DFT results

Compound	Symmetry	Case	Functional	Remark	Theoretical electronic band gap [eV]
Li2Mg2BiAs	P-4m2	-	hybrid DFT (HSE06)	-	1.10
hexagonal CrRh2(10-10) surface	P63/mmc	t_film = 6.9 Å	DFT (r2SCAN)	doubtful	0.00
monoclinic WReS3Se	Cm	-	HSE06+D3(BJ)	-	0.00
Co3In	Pm-3m	-	DFT (PBEsol)	-	0.00
tetragonal NbVB(100) surface	I4/mmm	t_film = 9.9 Å	hybrid DFT (HSE06)	-	0.00
hexagonal CoV(10-10) surface	P63/mmc	t_film = 8.1 Å	DFT (r2SCAN)	doubtful	0.00
trigonal La2Pt3NiIn2(11-20) surface	P3m1	t_film = 9.1 Å	hybrid DFT (HSE06)	-	0.00
orthorhombic ZrCoSi(001) surface	Pnma	t_film = 7.0 Å	DFT (r2SCAN)	-	0.00
Ba2Mn3As2O2	I4/mmm	(100) surface, 5.9 Å film	DFT (PBEsol)	not the ground state	0.00
monoclinic Ba2GeBi2	C2/m	-	GAM	-	0.00
monoclinic AsSb3P2	Cm	-	rev-vdW-DF2	-	0.00
ScBN2	C2/m	-	DFT (PBEsol)	-	0.00
Y2C	-	(001) film, about 8 Å thick, with Sc for the outermost Y	DFT (PBEsol)	-	0.00
RbAlBiH	P3m1	-	DFT (r2SCAN)	-	1.01
orthorhombic MnCoGe(001) surface	-	t_film = 3.5 Å	hybrid DFT (HSE06)	-	0.00
CaGa2SiN4	I-42m	(100) surface, 4.9 Å film	TASK	-	1.53
tetragonal Ca2MgAu	P4/mmm	-	DFT (PBEsol)	-	0.00
triclinic Ca5In	P-1	-	HISS	-	0.00
Cs2GaH4F	P4/mmm	-	DD-r2SCANH	-	3.18
orthorhombic Cu2InSn(001) surface	Pmmn	t_film = 21.3 Å	DFT (PBEsol)	-	0.00
monoclinic CaY3Zr2N6(100) surface	C2/m	t_film = 14.2 Å	HSE12s	-	0.00
rhombohedral KLiTlSb(11-20) surface	R3m	t_film = 4.7 Å	HSE12	-	1.48
monoclinic Rb2CaSn2Se4(010) surface	C2/m	t_film = 4.2 Å	hybrid DFT (HSE06)	-	1.83
trigonal Ag2CrO2(10-10) surface	P-3m1	t_film = 10.1 Å	DFT (r2SCAN)	-	0.00
K2TlCl3	Immm	(001) surface, 13.3 Å film	rVV10+SOC	-	3.25
LaHO2	P21/m	-	PBE0	-	6.16
monoclinic AlGa3P2Sb2	Pm	-	HSE12	-	0.88
trigonal Al4N2PAs	P3m1	-	hybrid DFT (HSE06)	-	0.00
Mg4Te3SO16	P-43m	-	SCAN0	-	5.96
Y3Au2Zn3	-	(010)-cut slab, ≈10-Å-thick layer with the outermost Y substituted by Gd, indices in the ordered crystal's lattice basis	hybrid DFT (HSE06)	-	0.00
monoclinic NaAgF2(100) surface	C2/m	t_film = 5.4 Å	hybrid DFT (HSE06)	-	3.84
Hf2ZrC3	I4/mmm	(110) surface, 9.3 Å film	hybrid DFT (HSE06)	-	0.00